First-principles data

According to r2SCAN ΔSCF, the complex formed by the selenium vacancy and tungsten-site tantalum (V(Se)–Ta(W)) in 2H-WSe2 (2H polytype, at the measured lattice, charge -1, atom: Ta with 5 Se at 2.54 to 2.57 Å and 2 W at 3.09 Å, part of the defect) (remark: such values missed their lab check, which had only other elements; the frozen core may make Ta's shifts 10 to 20% too large) has a Ta 4f core-level shift with respect to Ta_W in the -1 charge state of 0.09 eV, a Ta 4f initial-state CLS vs. Ta_W (q = -1) of 0.13 eV and a final-state screening term in ΔEB(Ta 4f) relative to Ta_W(q = -1) of -0.04 eV.